At the harmonic transition-state theory on RPBE//rev-vdW-DF2 level, the reaction CH3N(CH3)CH2C(CH3)O* → CH3CCH2N(CH3)CH3* + O* on Al-terminated NiAl(100) shows a log10 of the rate constant of the forward reaction in s⁻¹ at 200 °C of 5.2, a log10 of the rate constant of the forward reaction in s⁻¹ at 300 °C of 6.7, a log10 of the rate constant of the forward reaction in s⁻¹ at 400 °C of 7.7, a log10 of the backward rate constant in site⁻¹ s⁻¹ at 300 °C and unit coverages of -3.3 and a log10 of the reaction probability per gas-surface collision at 300 °C of 0.0.